Computed values

| compound | case | functional | remark | log10 of the site-normalized backward rate constant in s⁻¹ at unit coverages, 300 °C |
|---|---|---|---|---|
| reaction CuCl* → Cu* + Cl* on Al-terminated θ-CuAl2(001) precovered with 6.8 CH3 per nm² | 1.46 nm² of surface per periodic cell | harmonic transition-state theory on optB88-vdW//rev-vdW-DF2 | the same calculation in rev-vdW-DF2 missed its lab check on clean surfaces' barriers; the surface itself rearranges; the layer rearranges into a higher form than its reference, and a lower one may exist; an adsorbed atom has sunk below the surface; the saddle has no imaginary mode on a rigid slab | 4.4 |
| the reaction SiCl2I* → SiCl2* + I* on Si-terminated TaSi2(10-12) | - | harmonic transition-state theory on RPBE//rev-vdW-DF2 | the surface itself rearranges | 9.7 |
| BHOH* → BH* + OH* on Ru(0001) | - | harmonic transition-state theory on optB88-vdW//rev-vdW-DF2 | the same calculation in rev-vdW-DF2 missed its lab check on barriers | 5.5 |
| CHCHCCHCHC(a) → CCHCHCCHC(a) + H(a) step on the C49-TiSi₂(021) slab terminated by Si (bulk cell with a < c < b) | - | harmonic transition-state theory on r²SCAN+rVV10//rev-vdW-DF2 | the same calculation in rev-vdW-DF2 missed its lab check on barriers | 9.1 |